Within r2SCAN meta-GGA, a (010)-oriented surface of Li2TeS3 (P21/c) (film thickness 11.3 Å) (remark: doubtful: it includes the strain energy of another functional's geometry) is found to have a surface energy of 1.0 J m-2.

A (010)-oriented surface of Pd5Te (C2/m) (film thickness 7.9 Å) was studied in HSEsol (remark: doubtful: it includes the strain energy of another functional's geometry), where its surface energy equals 1.6 J m-2.

Within TM, a (001)-oriented surface of CaGaAl2 (Pnma) (film thickness 11.3 Å) (remark: doubtful: it includes the strain energy of another functional's geometry) is found to have a surface energy of 1.1 J m-2.

A (10-11)-oriented surface of Li6UO6 (R-3m) (film thickness 5.2 Å) was studied in HSE06 hybrid DFT, where its surface energy equals 0.5 J m-2.

Within HSE06 hybrid DFT, a (11-20)-oriented surface of KInO2 (P63/mmc) (film thickness 5.0 Å) is found to have a surface energy of 0.9 J m-2.

Within r2SCAN meta-GGA, a (010)-oriented surface of ScAsTe (Pnma) (film thickness 7.8 Å) is found to have a surface energy of 0.9 J m-2.

A (100)-oriented surface of UBC (Cmcm) (film thickness 5.4 Å) was studied in HSE06 hybrid DFT (remark: doubtful: it includes the strain energy of another functional's geometry), where its surface energy equals 3.0 J m-2.

Within r2SCAN meta-GGA, a (110)-oriented surface of ScRu2Bi (Fm-3m) (film thickness 4.5 Å) is found to have a surface energy of 1.4 J m-2.